Simulation summary

Task: estimate the PBEsol on HSE06 geometries result for Ir_Zr in m-zirconia (charge 0, spin 1/2, about C1 symmetry, nucleus: O with 1 Ir at 2.07 Å and 3 Zr at 2.19 to 2.32 Å, 2.07 Å from the atom with the most spin).
Answer: ¹⁷O hyperfine coupling (Axx + Ayy + Azz)/3 -8.58 MHz, A_dip(¹⁷O) (A∥ = A_iso + 2A_dip) -8.56 MHz, nuclear quadrupole coupling constant of ¹⁷O -4.08 MHz and Voronoi spin population of the atom 0.055 electrons

Q: What does LAK on r2SCAN geometries give for an O atom (bonded to 3 In and 1 Ga; to 2 In and 1 Ga without the defect; 2.43 Å from the defect) at interstitial H (charge -1; as H on metal; nearest metals Zn at 1.9 Å, Ga at 2.0 Å, In at 2.1 Å, In at 3.1 Å and In at 3.1 Å) in amorphous In-Ga-Zn oxide (In:Ga:Zn = 10:1:1) (remark: such values missed their lab check; a learned potential made the glass; usually not the lowest form at this charge)?
A: The ¹⁷O quadrupolar coupling constant C_Q is 1.97 MHz.

Task: estimate the HSE06 ΔSCF on r2SCAN geometries result for S on O's site next to Zn on Ga's site in beta-Ga2O3 [C2/m] (charge +3, on the Ga site with 6 O at 1.94 to 2.08 Å and the O site with 4 Ga at 1.87 to 2.07 Å, atom: O with 1 S at 1.59 Å and 1 Ga at 1.93 Å, 1.6 Å from the defect) (remark: such values missed their lab check).
Answer: O 1s core-level shift relative to the same site in the perfect crystal 2.98 eV and O 1s core-level binding energy shift relative to the average over O sites in the perfect crystal 2.75 eV

Q: What does r2SCAN+rVV10 on rev-vdW-DF2 geometries give for an ordered monolayer of the thiol C12H10S (R-SH → RS* + ½ H2, R = biphenyl-4-yl) on pristine Ta(110) (molecules packed at 4.35 per nm², 2 to a cell) (remark: this kind of calculation missed its lab check; such changes were mostly too negative)?
A: The work-function modification Δϕ due to the coating is -2.13 eV.

Q: What does r2SCAN meta-GGA give for an O atom (bonded to 3 In and 1 Zn; 2.91 Å from the defect) at an O vacancy holding one H (charge +1; as H on metal; the missing O was bonded to 2 In and 2 Zn; nearest metals Zn at 1.8 Å, In at 2.0 Å, In at 2.5 Å, Zn at 2.7 Å and In at 3.5 Å) in amorphous indium gallium zinc oxide with an atomic ratio of In:Ga:Zn = 2:1:3 (remark: such values missed their lab check; a learned potential made the glass; the sign means little, as η is near 1)?
A: The ¹⁷O quadrupolar coupling constant C_Q is -2.73 MHz and the asymmetry parameter of the nuclear quadrupole interaction is 0.90.

Task: estimate the ωB97M-V/SMD//B3LYP-D4 result for the aqueous cleavage of the Si-Si bond of Si(OH)3-SiH(SiH3)2 (a cluster model of silicon) by HF2⁻ (3 further explicit waters, etchant at 1 mol/L, associative path) (remark: this method missed its lab check).
Answer: electronic energy of the entrance-channel complex relative to the separated-reactant asymptote -57.1 kJ mol⁻¹, ΔE‡_el (separated reactants → TS1, Si-F bond formation) -22.5 kJ mol⁻¹, electronic energy ΔE of the first intermediate (an adduct) with the separated reactants as zero -46.9 kJ mol⁻¹, electronic energy at the second saddle point (breaking Si···Si bond) with the separated reactants taken as zero -26.6 kJ mol⁻¹, ΔE_elec of INT2 (bond broken, new group on the center) vs. separated reactants -63.5 kJ mol⁻¹ and relative electronic energy of TS3 (H transfer, separated reactants set to zero) -44.8 kJ mol⁻¹

Task: estimate the harmonic transition-state theory on RPBE//rev-vdW-DF2 result for SiH2Cl2* dissociation into SiHCl2* and H* on Si-terminated Mo3Si(110) with 17.0 preadsorbed O atoms per nm² (surface cell area 1.35 nm²) (remark: the layer has a lower arrangement that the search missed; the barrier may be too high, as the path starts above the reactants' lowest state; the surface itself rearranges; counts from the reactant's rearranged layer; the top may be too high, as its layer is in a higher form than the reactant's; the search may have missed a lower arrangement of the layer; may include a further rebuilding of the surface).
Answer: log10(sr) at 300 °C, with sr the reactive sticking coefficient without blocking by the layer -70.0

Task: estimate the r2SCAN meta-GGA result for an additional H atom in a-Ru80P20 (in one cell, at the highest saddle of the easiest endless path, with nearby atoms Ru 1.74, Ru 1.76, Ru 1.83, Ru 2.10, Ru 2.21 Å away) (remark: a learned potential made the glass).
Answer: imaginary vibrational wavenumber of the hydrogen atom in a frozen host matrix, lowest of three modes 544 cm⁻¹, rigid-host ν_vib(H) for the middle of the three modes 1228 cm⁻¹ and H vib. freq. (highest of 3, fixed host) 1514 cm⁻¹

Q: What does RPBE on r2SCAN geometries give for Fe diffusion via vacancies in hexagonal WC (tungsten carbide) [P-6m2, #187] (substitutional on the C site, paired with V_C) (remark: not checked against measurements; an upper bound; a lower path may be missing; activation energies built on it missed their lab check)?
A: The migration energy in the (001) plane is 3.19 eV and the maximum saddle-point energy of the dopant-moving jumps, with the lowest dopant–vacancy pair as zero is 1.44 eV.

Q: What does r2SCAN meta-GGA give for an O atom (bonded to 1 In, 1 Ga and 1 Zn; 3.29 Å from the defect) at an O vacancy (charge 0; the missing O was bonded to 1 In, 2 Ga and 1 Zn; nearest metals Ga at 1.5 Å, Zn at 1.8 Å, In at 2.3 Å, Ga at 2.8 Å and Zn at 3.1 Å) in amorphous indium gallium zinc oxide with an atomic ratio of In:Ga:Zn = 1:4:1 (remark: not checked against measurements; a learned potential made the glass; with the core hole its sign may differ)?
A: The O 1s binding energy shift without final-state effects, relative to the O average in the defect-free film is -0.62 eV and the O 1s binding energy shift in the initial-state approximation, relative to the same atom without the defect is -0.09 eV.

Q: What does BEEF-vdW on rev-vdW-DF2 geometries give for an ordered monolayer of the thiol C7H8S (R-SH → RS* + ½ H2, R = benzyl) on pristine Al(111) (molecules packed at 3.63 per nm², 1 to a cell) (remark: not checked against measurements)?
A: The surface work function prior to functionalisation is 4.29 eV.

Q: What does HISS give for Y_C in diamond (carbon) (spin-polarized, total moment 1 μB at charge state +2 and 0 μB at charge state +1) (remark: may be a broken-symmetry spin state; the spin is unsure)?
A: The generalised configuration coordinate offset ΔQ between the +2 and +1 charge states is 2.40 amu^½ Å and the maximum displacement of any atom between the q = +2 and q = +1 geometries is 0.23 Å.

Task: estimate the harmonic transition-state theory on optB88-vdW//rev-vdW-DF2 result for cyclo[CCCH2CH2CH(O)CCH2CH]* → cyclo[CCCH2CH2CH(O)CCHCH]* + H* on Ir(100) (remark: the same calculation in rev-vdW-DF2 missed its lab check on barriers).
Answer: log10 of the rate constant of the forward reaction in s⁻¹ at 200 °C 7.8, log10 of the rate constant of the forward reaction in s⁻¹ at 300 °C 8.8, log10 of the rate constant of the forward reaction in s⁻¹ at 400 °C 9.5 and log10 of the reverse rate constant in s⁻¹ at 300 °C, per site at unit coverages 6.6

Q: What does HSE06 on r2SCAN+rVV10 geometries give for γ-InSe:P (R3m) with 6.25% of Se replaced by P (1.1 × 10^21 cm^-3) (layered bulk, q = 0 dopants in a periodic supercell, site adjacent to 3 In on the −z side of its layer, cell fixed at the host r2SCAN+rVV10 lattice, dopant site 3m, spin-orbit coupling not included) (remark: not checked against measurements; another form is close in energy, and other methods may prefer it)?
A: The EV(doped) − EV(undoped) with the host cores aligned is 0.320 eV, the Bloch character retained by the valence band edge is 92 %, the P contribution to the valence band maximum is 10 %, the CBM shift upon doping, with host-core alignment is 0.104 eV, the unfolded weight at the conduction band edge Ec is 96 % and the atom-projected weight of P at the conduction band edge EC is 1.7 %.

Task: estimate the r2SCAN+rVV10 result for the etch step *NH2 + *NH → *N + NH3(g) (NH3 forming from NH2 and a neighbouring NH; once the site has reacted with 3 HF) on ZrN(100) at zero adsorbate coverage (1.36 nm² surface cell) (remark: its electronic state is in doubt; the saddle covers only a later part of the step).
Answer: nitrogen-hydrogen distance in the transition-state geometry, for the bond that forms 1.43 Å, r(N-H) at the TS, bond broken 1.22 Å, r‡(N-Zr), shorter of two cleaved bonds 2.21 Å, N-Zr distance at the transition state, a bond that the reaction breaks, longer of two 3.28 Å and lower bound on ν‡, the imaginary frequency at the saddle point 1107 cm⁻¹

Task: estimate the HSE06 on r2SCAN geometries result for a Ga atom (bonded to 5 O; 2.40 Å from the defect) at interstitial H (charge -1; as a hydroxyl; nearest metals Ga at 2.4 Å, Zn at 2.4 Å, Zn at 2.5 Å, Ga at 3.0 Å and Ga at 3.4 Å) in amorphous Ga-Zn oxide (Ga:Zn = 2:1) (remark: such values missed their lab check; a learned potential made the glass; metals trap two of the electrons; includes a lasting rearrangement of the glass).
Answer: C_Q(⁷¹Ga) 32.5 MHz

Q: What does RPBE//r2SCAN+rVV10 give for the etch step (*Ge)2(*GeH)GeH + NF2(g) → (*Ge)2(*GeH)Ge• + NHF2(g) (NF2• taking H) on Ge(100)(2×1) with two H atoms per dimer (one on each Ge) (1.28 nm² surface cell) (remark: not checked against measurements)?
A: The energy change on adsorption of the intact reactant (negative if bound) is 0.14 eV, the reaction energy ΔEr (free reactants → free products) is -0.23 eV, the final-state energy relative to the separated reactants (products still adsorbed) is -0.12 eV and the energy required to desorb the volatile reaction product is -0.11 eV.

Task: estimate the PBEsol on r2SCAN+rVV10 geometries result for a shorted capacitor of monoclinic (P21/c) HfO2 (001) between RuAl(110) electrodes (8 cation planes thick, clamped to the polar phase's lattice, twofold axis a along the polar phase's long axis, CsCl-type RuAl strained to fit the film, abrupt single-domain model) (remark: the same calculation in HSE06 missed its lab check).
Answer: mean electron SBH of the two contacts 1.29 eV and mean VBO of the two electrode interfaces (EF − EV) 2.77 eV

Task: estimate the result of a mean-field microkinetic model on RPBE//rev-vdW-DF2 (worse than guessing on published processes) for thermal ALD of ScSi on Sc/Si-terminated ScSi(010) (axes c < a < b) from Sc(acac)3, then Si3H8 (doses: 10 Pa for 2 s then 100 Pa for 10 s, with 5 s purges, acac: acetylacetonate) (remark: this model missed its lab check; the model has no silicide that is richer in Si; the precursor already loosens a ligand as it lands; the model has no sink for the precursor's carbon, so any that stays limits growth; no growth of ScSi, with solid SiC favoured; that may be false, as this functional puts deposition too far uphill).
Answer: net Sc gain per ALD cycle at a substrate temperature of 100 °C 0.00 atoms/nm², net Sc gain per ALD cycle at a substrate temperature of 200 °C 0.00 atoms/nm² and net Sc gain per ALD cycle at a substrate temperature of 400 °C 0.00 atoms/nm²

Q: What does r2SCAN meta-GGA give for an O atom (bonded to 2 Hf at 2.16 to 2.17 Å and 2 Zr at 2.26 to 2.28 Å; 2.7 Å from the defect's centre; 3.8 Å into the orthorhombic Hf0.5Zr0.5O2 from the electrode's outer plane that the polarization points towards) at interstitial Cl (1.5 Å into the orthorhombic Hf0.5Zr0.5O2 from the electrode's outer plane that the polarization points towards) in a stack of orthorhombic Hf0.5Zr0.5O2 between TiN(111) electrodes with 5.6 more O per nm² (remark: one small model of the interface; the oxide has a head-to-head domain wall; includes a wider rearrangement of the stack; atoms move off their sites)?
A: The Bader atomic charge QB(O) in the electronic ground state is -1.35 e.

Task: estimate the DD-PBE0 result for Si self-diffusion along the Σ5 (001) twist grain boundary in diamond-cubic Si (charge 0) (remark: not checked against measurements).
Answer: diffusion barrier of the Si vacancy along [310] 1.85 eV, diffusion barrier of the Si vacancy along [-130] 1.85 eV, silicon self-interstitial migration barrier, [310] direction 0.96 eV and silicon self-interstitial migration barrier, [-130] direction 1.14 eV

Q: What does HSE06 hybrid DFT give for Ta on Hf's site next to Y on Zr's site in HfZrO4 [Pc] (polar orthorhombic phase, Hf and Zr in alternate (001) planes, charge -1, spin 1/2, about C1 symmetry, nucleus: O with 1 Hf at 2.09 Å, 2 Zr at 2.17 to 2.21 Å and 1 Ta at 2.27 Å, 2.27 Å from the atom with the most spin)?
A: The ¹⁷O hyperfine coupling (Axx + Ayy + Azz)/3 is 0.11 MHz, the A_dip(¹⁷O) (A∥ = A_iso + 2A_dip) is -3.57 MHz, the nuclear quadrupole coupling constant of ¹⁷O is -0.77 MHz, the nuclear quadrupole coupling asymmetry η is 0.84, the Voronoi spin population of the atom is 0.036 electrons and the p-orbital spin population in the atom's PAW sphere is 0.008 electrons.

Q: What does r2SCAN+rVV10 give for Al/V(110), single adatom at a close-packed step (remark: this method missed its lab check on barriers; the program warned about an electronic state)?
A: The migration barrier on the upper terrace, by hopping is 0.205 eV, the E_hop for descent over the step (from the upper edge) is 1.116 eV and the interlayer diffusion barrier by the exchange (push-out) mechanism, from the upper step edge is 0.236 eV.

Task: estimate the HSE06 on r2SCAN geometries result for an O atom (bonded to 3 In and 1 Ga at 2.07 to 2.13 Å) in amorphous indium gallium zinc oxide with an atomic ratio of In:Ga:Zn = 2:3:1 (quenched, defect-free, sample ID 6) (remark: such values missed their lab check; a learned potential made the glass).
Answer: ¹⁷O quadrupolar coupling constant C_Q -2.45 MHz